First-principles data

| Formula | Space group | System | Method | Calculated lowest direct band-gap energy E_dir [eV] |
|---|---|---|---|---|
| ordered Mg0.8Zn0.2O | I4/m | - | HSE | 5.731 |
| K2NaTlI4 | P2/m | - | rVV10 | 3.202 |
| SrBi2HfO6 | R3 | pressure: 4 GPa | r2SCANh | 4.168 |
| In2AlN3 | P3m1 | -3% biaxial strain in (0001), no Poisson relaxation | GLLB-SC | 1.174 |
| YAgS2 | P-421m | - | HSE | 2.234 |
| CsKScBiTe4 | P2/m | - | HSE | 2.084 |
| PbZnTe2 | P-4m2 | at the lattice parameters of HgZnTe2 | EV93 | 1.085 |
| BaMg2O3 | Immm | - | DD-r2SCANH | 6.334 |
| Ti2Sn3C5 | R3m | - | SCAN+rVV10 | 1.789 |
| Al3BN4 | P-43m | at 3 GPa | HSE | 4.656 |
| TeCl3 | Cm | pressure: 6 GPa | DSH | 4.346 |
| ordered InP0.5As0.5 | P3m1 | - | r2SCAN+SOC | 0.415 |
| half-Heusler HfIrSb | F-43m | - | DD-RSH-CAM | 1.612 |
| Sc2Te3 | Immm | - | TASK | 1.280 |
| Al6N5P | P31m | biaxially strained by -1.2% in the (0001) plane | EV93 | 3.624 |
| LiCdTeI | R3m | - | r²SCAN | 1.882 |